{"compound": "Bi2Te2Se", "system": "sheet, +2% biaxial strain in its plane", "method": "PBE+D3(BJ)", "remark": "doubtful", "ionization energy [eV]": 6.02}
{"compound": "Cl₂Co", "system": "2D slab, +1.2% biaxial strain in its plane", "method": "hybrid DFT (HSE06)", "ionization energy [eV]": 8.21}
{"compound": "Sb₂SeTe₂", "system": "2D slab, +0.75% uniaxial strain along a shortest lattice vector", "method": "DFT-PBEsol", "remark": "doubtful", "ionization energy [eV]": 4.95}
{"compound": "Mo2S3Se", "system": "sheet, -0.5% biaxial strain in its plane", "method": "MS2", "remark": "doubtful", "ionization energy [eV]": 5.66}